Computed values

[r2SCAN] Ti5Ni4Zn (P4/mmm): shortest Ti–Ni bond length = 2.50 Å, shortest Ti–Zn bond length = 2.78 Å
[r2SCAN] WRh3Pt (P-1): N_5d(E_F) of W in states/(eV·W atom) = 0.77, N_4d(E_F) of Rh in states/(eV·Rh atom) = 1.01, N_5d(E_F) of Pt in states/(eV·Pt atom) = 0.63